PBEsol gives AlGaAsSb in R3m an atomic volume of 25.8 Å^3/atom. r2SCAN gives Zr2VFe3 in R-3m (at 8 GPa) (remark: doubtful) an electronic DOS in a window of about ±0.2 eV centered on the Fermi energy of 0.737 states/eV per atom, a spin polarization around the Fermi energy of 24.62 % and a maximum spin magnetic moment on a single atom of 2.199 μ_B.